According to PBEsol, monoclinic VSi4C4Sn (Cm, No. 8) has a total magnetic moment per atom of 0.10 Bohr magnetons per atom.

At the SevenNet-l3i5 (machine-learned potential) level, orthorhombic NiCoFeV (Pmmm, No. 47) shows a lowest zone-center optical phonon frequency (negative if imaginary) of 33.91 cm^-1.

According to SevenNet-0 (machine-learned potential), cubic ordered Hf0.5Ti0.5Ir3 (Fm-3m, No. 225) has an isotropic shear modulus μ (Hill approximation) of 61.55 GPa, an E_VRH of 172.1 GPa, a C11 of 350.5 GPa, a C12 of 245.3 GPa, a C44 of 68.33 GPa and a νH of 0.398.

According to optB88-vdW, monoclinic CdTeSe2 (C2/m, No. 12) has a density of states within about 0.2 eV of the Fermi energy of 0.186 states/eV per atom, an isotropic shear modulus μ (Hill approximation) of 19.05 GPa, an E_VRH of 50.16 GPa, a νH of 0.316, a longitudinal sound velocity vl (polycrystalline) of 3.450 km s⁻¹ and a polycrystalline shear wave velocity of 1.788 km s⁻¹.